orthorhombic TaNbN2 (Ama2); SevenNet-l3i5 (machine-learned potential); shear modulus (Hill average) 188.8 GPa; Young's modulus (Hill average) 476.9 GPa; highest zone-centre vibration of the computed cell 660.0 cm⁻¹; energy relative to the P-6m2 order with 25% unlike pairs -4.983 meV/atom; Poisson's ratio (Hill average) 0.263; longitudinal speed of sound in a polycrystal 7.187 km/s
orthorhombic Ti2GaAl (Cmmm), -0.75% biaxial strain in the (100) plane; PBEsol; strain normal to the (100) plane 0.568 %
trigonal GaInAsSb (P3m1), +0.75% biaxial strain in the (0001) plane; HSEsol; computed band gap 0.00 eV
orthorhombic AlBN2 (Amm2), at 1 GPa; rev-vdW-DF2; volume 10.4 Å³/atom
hexagonal carborundum (P-6m2); PBE; elastic constant C33 516.5 GPa; elastic constant C44 106.4 GPa
tetragonal PbVO2Se (P4/mmm); LDA; formation energy -1.36 eV/atom
hexagonal Ti2AlN3 (P63mc); MACE-MPA-0 (machine-learned potential); elastic constant C44 65.83 GPa
CsCl-type CsF (Pm-3m); r²SCAN; computed smallest direct gap 6.723 eV
orthorhombic SnSiO4 (C2221), +2.4% uniaxial strain along [100]; PBE (remark: without LO-TO splitting); highest zone-center phonon frequency 1023 cm-1
monoclinic AlB2N2P (Cm); r²SCAN; mean electron effective mass 0.63 m_e
cubic gallium monoselenide (Fm-3m); PBE+D3(BJ); computed band gap 0.00 eV; vs measured: GaSe (phase not stated): band gap 2.0 eV
TiSiC2 (Cm), +2.4% biaxial strain in the (001) plane; PBE; longest distance from C to its first shell of neighbours 2.123 Å; strain normal to the (001) plane -1.745 %